First-principles data

crystal, system, functional, remark, transition level above valence band of Si0.5Ge0.5 (+2/+1) [eV], transition level above valence band of Si0.5Ge0.5 (+2/0) [eV], transition level above valence band of Si0.5Ge0.5 (+1/0) [eV]
O vacancy with added 2 H near the interface of SiO2 on Si0.5Ge0.5(001) strained to Si, "located in Si₀.₅Ge₀.₅, interface 1 at a distance of 0.3 Å", HSE06, one site in one model; one charge is only metastable; this method missed its lab check, -0.09, -1.22, -2.34